At the DFT-r2SCAN level, Ti2Ni4Pd5Al in P4/mmm shows a K0 of 199 GPa.